First-principles data

MnP-type FeAs; DFT-PBEsol; E_form -0.3 eV per atom [measured: formation enthalpy = -43.51 kJ/mol, or -0.2255 eV/atom (westerveldite, 298.15 K)]
Zr3TaSi8 (space group C222, no. 21); PET-OMat-S (machine-learned potential); E_form -0.5 eV per atom
rutile VO2; DFT-r2SCAN (remark: doubtful: it includes the strain energy of another functional's geometry); E_form -2.6 eV per atom [measured: formation enthalpy = -713 kJ/mol (tetragonal)]
Zn4SSe3 (space group P3m1, no. 156); DFT (LDA) (remark: doubtful: it includes the strain energy of another functional's geometry); E_form -0.7 eV per atom
MgHf2O5 (space group Cmcm, no. 63); SCAN (remark: doubtful: it includes the strain energy of another functional's geometry); E_form -3.7 eV per atom
In2BP3 (space group P3m1); DFT-PBEsol; E_form 0.1 eV per atom
AgAuClBr (space group P3m1); PET-OMat-S (machine-learned potential); E_form -0.3 eV per atom
BiAl3O6 (space group R3); SevenNet-0 (machine-learned potential); E_form -2.5 eV per atom
MgAgZnPb (space group F-43m); DFT-PBEsol; E_form 0.1 eV per atom
CoP (space group Fm-3m); DFT-PBEsol; E_form -0.1 eV per atom [measured: CoP (orthorhombic, Pnma): formation enthalpy = -30 kcal/mol (298 K)]
Hf2ZrNbO8 (space group Pmm2, no. 25); DFT-r2SCAN (remark: doubtful: it includes the strain energy of another functional's geometry); E_form -3.5 eV per atom
In2PSb (space group P3m1); DFT-PBE; E_form -0.1 eV per atom
CoGe2 (space group Cmce, no. 64); AM05; E_form -0.3 eV per atom
Cu2V4O11 (space group C2/m, no. 12); WC (remark: doubtful: it includes the strain energy of another functional's geometry); E_form -2.0 eV per atom
Rb2SnAs2 (space group Ibam, no. 72); SCAN (remark: doubtful: it includes the strain energy of another functional's geometry); E_form -0.5 eV per atom
HfGeO4 (space group R-3m, no. 166); SevenNet-l3i5 (machine-learned potential); E_form -2.2 eV per atom
PtCuTi (space group F-43m, no. 216); DFT-PBE (remark: doubtful: it includes the strain energy of another functional's geometry); E_form -0.1 eV per atom
WMoO6 (space group Fm-3m, no. 225); DFT-PBEsol; E_form -2.0 eV per atom
NaCoIrO4 (space group P4122); PBE+U; E_form -1.4 eV per atom
RuCo3GeSi3 (space group R3); DFT (LDA) (remark: doubtful: it includes the strain energy of another functional's geometry); E_form -0.6 eV per atom
BaPbCu4O4 (space group I-4m2, no. 119); revPBE (remark: doubtful: it includes the strain energy of another functional's geometry); E_form -0.8 eV per atom
SnS2 (space group P42/mnm, no. 136); DFT-r2SCAN (remark: doubtful: it includes the strain energy of another functional's geometry); E_form -0.3 eV per atom [measured: SnS2 (P-3m1): formation enthalpy = -40 kcal/mol (298 K)]
Sn2HfTiO6 (space group Pmm2, no. 25); DFT-PBE; E_form -2.4 eV per atom
Sr2BiNbO6 (space group P4/mmm, no. 123); LAK (remark: doubtful: it includes the strain energy of another functional's geometry); E_form -2.5 eV per atom